DFT results

SnGa₃Sr₄ (space group Pmm2) | DFT-r2SCAN | states at the Fermi level per eV per atom of its element (Sr 4d): 0.49 | states at the Fermi level per eV per atom of its element (Ga 4s): 0.017 | states at the Fermi level per eV per atom of its element (Ga 4p): 0.71 | states at the Fermi level per eV per atom of its element (Sn 5s): 0.012 | states at the Fermi level per eV per atom of its element (Sn 5p): 0.23
Sn₂Pd₂TaY (space group Pmn2₁) | DFT-r2SCAN | volume: 21.7 Å³ per atom
Ga₂IrRhCa (space group I4̄m2) | DFT-r2SCAN | states at the Fermi level per eV per atom of its element (Ca 3d): 0.13 | states at the Fermi level per eV per atom of its element (Rh 4d): 0.17 | states at the Fermi level per eV per atom of its element (Ir 5d): 0.19 | states at the Fermi level per eV per atom of its element (Ga 4s): 0.024 | states at the Fermi level per eV per atom of its element (Ga 4p): 0.27
Al₂LiBr₈ (space group C2/m) | DFT-HSE06 | calculated gap of one spin: 5.43 eV